TiCo5As (P4/mmm) was studied in optPBE-vdW (remark: doubtful: it includes the strain energy of another functional's geometry), where its E_form equals -0.1 eV per atom.
rhombohedral BeMg3S2Te2 (No. 160) was studied in PBEsol, where its E_form equals -1.0 eV per atom.
PtCoO2 (R-3m) was studied in RPA@r2SCAN, where its E_form equals -0.9 eV per atom.
Within r2SCAN+D3(BJ), tetragonal Li4NI (No. 129) is found to have an E_form of -0.6 eV per atom.
PdAuAl2 (C2/m) was studied in TM, where its E_form equals -0.5 eV per atom.
Within PBEsol, Pt2Ru2GeSi3 (Pm) is found to have an E_form of -0.6 eV per atom.
Within HSE06, BaPb3S4 (P4/mmm) (remark: doubtful: it includes the strain energy of another functional's geometry) is found to have an E_form of -1.0 eV per atom.
Within SCAN+rVV10, Ga6TeSe2S3 (P3m1) (remark: doubtful: it includes the strain energy of another functional's geometry) is found to have an E_form of -0.6 eV per atom.
Within PET-MAD-S 1.6 (machine-learned potential), monoclinic Sc2Pd3Au4 (No. 12) is found to have an E_form of -0.7 eV per atom.
rhombohedral WSi3C4 (No. 160) was studied in LDA (remark: doubtful: it includes the strain energy of another functional's geometry), where its E_form equals 0.0 eV per atom.
Pd2Sn (P63/mmc) was studied in PBEsol, where its E_form equals -0.6 eV per atom.
Within HSE06, orthorhombic AuSn (No. 71) (remark: doubtful: it includes the strain energy of another functional's geometry) is found to have an E_form of 0.0 eV per atom. Experimentally, AuSn (NiAs type, P63/mmc) has a formation enthalpy of -0.156 eV/atom (298 K).
Hf2Mn2N (Cmmm) was studied in PET-OMat-S (machine-learned potential), where its E_form equals -0.7 eV per atom.
Within SCAN, cubic Pt7Ge (No. 225) is found to have an E_form of -0.1 eV per atom.
Within optB88-vdW, monoclinic Co3Pt8 (No. 12) (remark: doubtful: it includes the strain energy of another functional's geometry) is found to have an E_form of 0.0 eV per atom.
rhombohedral Rb5CuBiAs (No. 160) was studied in PBEsol, where its E_form equals -0.3 eV per atom.